Q: What does PW91 give for a (11-20)-oriented Ge4Si3C surface [#156] (3.8 Å film) (remark: doubtful: it includes the strain energy of another functional's geometry)?
A: The surface energy is 0.67 J/m2.

In the lab, bulk SiO2 (phase not stated) shows a band gap of 9.0 eV (indirect).
Task: estimate the HSE06@PBE result for the (100) surface of SiO2 [Pna21] (5.1 Å film).
Answer: theoretical band gap 7.50 eV

Q: What does BLYP give for a (001)-oriented Li9Bi2Sb surface [#71] (21.0 Å film)?
A: The electron affinity is 2.92 eV.

Task: estimate the r2SCAN+rVV10 result for TaW3S8 [#8].
Answer: energy of formation -1.04 eV/atom

Q: What does PBEsol give for a (11-20)-oriented Cd2SSe surface [#160] (6.3 Å film)?
A: The electron affinity is 4.14 eV.

Task: estimate the PET-OMAD-S (machine-learned potential) result for Al4AsSb3 [R3m].
Answer: volume 27.5 Å³/atom

When Al0.25Ga0.25In0.5P (alloy, F-43m) is measured, the band gap is 2.25 eV (disordered alloy, at direct-indirect crossover composition).
Q: What does GW (G₀W₀@PBEsol) give for In2AlGaP4 [Cm]?
A: The theoretical band gap is 1.77 eV.

Q: What does HSE06 give for a neutral titanium vacancy (site 1 of 2) in Ti2Si3C5 [#160] (40-atom cell)?
A: The theoretical widest gap near the Fermi level is 0.505 eV and the theoretical gap between filled and empty levels is 0.505 eV.

Q: What does r2SCAN give for a neutral C vacancy (next to 2 C and 2 N) in BC2N [P2221] (under -0.8% of biaxial strain in the (010) plane, 64-atom cell, from the pure elements)?
A: The defect formation energy is 4.86 eV.

Task: estimate the PBE result for a (10-11)-oriented RuIr surface [#166] (4.7 Å film).
Answer: surface energy 2.67 J/m2

Task: estimate the PBEsol result for HfNb3N4 [#221].
Answer: energy of formation -1.39 eV/atom

Q: What does LDA give for a (11-20)-oriented In5P4As surface [#160] (6.4 Å film) (remark: doubtful: it includes the strain energy of another functional's geometry)?
A: The surface energy is 0.79 J/m2.

Task: estimate the rev-vdW-DF2 result for a neutral tungsten vacancy in a sheet of TaNbW2S8 (36-atom cell) (remark: doubtful).
Answer: density of states within about 0.4 eV of the Fermi level 0.491 states/eV per atom

Q: What does HSE06 give for a sheet of HfSn2SSe5?
A: The electron affinity is 5.32 eV.

Task: estimate the RPBE result for neutral gallium on the phosphorus site in zinc-blende gallium phosphide (32-atom cell, Ga-rich) (remark: doubtful: it includes the strain energy of another functional's geometry).
Answer: defect formation energy 2.23 eV

Task: estimate the PBEsol result for the (100) surface plane of ZnSO4 (zinc sulfate) [#82] (10.0 Å film).
Answer: ionization energy 8.33 eV